DFT results

rev-vdW-DF2 gives the reaction Ru(PhEt)(chd)* + O* → Ru(chd)* + cyclo[C(CH2CH3)CH(O)CHCHCHCH]* on Ru(10-15) (PhEt: ethylbenzene, chd: 1,3-cyclohexadiene) (remark: the saddle is only one stage's, and another may be higher; the barrier may be far too high, as the path may not begin at the reactant's lowest pose; the path may not begin at the reactant's pose; DFT didn't follow the whole path) a Ru–C distance in the transition state, breaking bond of 2.21 Å, a C···O distance in the TS geometry (bond making) of 1.78 Å, an imaginary frequency of the transition state (magnitude, rigid slab) of 446 cm⁻¹, a total net Bader charge of the adsorbed species in the TS geometry of -1.09 e and a ZPE(TS) − ZPE(reactant state) of 0.02 eV.